{"compound": "Al7P3Sb2As2", "space_group": "P1", "method": "PBE+D3", "remark": "doubtful", "mean electron effective mass [electron masses]": 0.33}
{"compound": "ordered In0.25Ga0.25Al0.5Sb", "space_group": "#121", "method": "LDA", "mean electron effective mass [electron masses]": 0.12}
{"compound": "CdI2-type GeI2", "space_group": "P-3m1", "system": "sheet, 2 layers", "method": "rev-vdW-DF2", "mean electron effective mass [electron masses]": 0.22}
{"compound": "ordered PbSn0.5Ge0.5Cl4", "space_group": "#10", "method": "SCAN", "mean electron effective mass [electron masses]": 0.52}
{"compound": "boron nitride (BN)", "space_group": "#187", "method": "r2SCAN+rVV10", "mean electron effective mass [electron masses]": 0.79}
{"compound": "Au6CdZrS6 (gold cadmium zirconium sulfide)", "space_group": "#146", "method": "PBEsol", "mean electron effective mass [electron masses]": 0.34}
{"compound": "Bi4Sb2Te3S6", "system": "2D form", "method": "PBEsol", "mean electron effective mass [electron masses]": 0.14}
{"compound": "GaAl4As4P", "space_group": "I-4", "method": "PBE+D3(BJ)", "remark": "doubtful", "mean electron effective mass [electron masses]": 0.34}
{"compound": "Tl3VSeS3", "space_group": "#160", "method": "TPSS", "remark": "doubtful", "mean electron effective mass [electron masses]": 1.19}
{"compound": "ordered SrHf0.25Zr0.25Ti0.5O3", "space_group": "#25", "method": "r2SCAN", "mean electron effective mass [electron masses]": 3.09}
{"compound": "ordered PbS0.5Se0.25Te0.25", "space_group": "#12", "method": "PW91", "remark": "doubtful", "mean electron effective mass [electron masses]": 0.14}
{"compound": "rhombohedral molybdenum disulfide", "method": "rSCAN", "remark": "doubtful", "mean electron effective mass [electron masses]": 0.67, "expt.": "MoS2 (P63/mmc): electron mass = 0.85 m_e (approximate, electron-doped surface layer, density of order 1e13 cm-2, ARPES)"}
{"compound": "molybdenum trioxide-II", "system": "2D form, 2 layers", "method": "vdW-DF-cx", "mean electron effective mass [electron masses]": 0.58}
{"compound": "ordered Sn0.5Si0.5O2", "space_group": "#20", "method": "PBEsol", "mean electron effective mass [electron masses]": 0.54}
{"compound": "Sn3ZnO4 (tin zinc oxide)", "space_group": "#25", "method": "PBE+D3(BJ)", "mean electron effective mass [electron masses]": 0.49}
{"compound": "Zn6SSe5", "space_group": "#8", "method": "PBE", "mean electron effective mass [electron masses]": 0.10}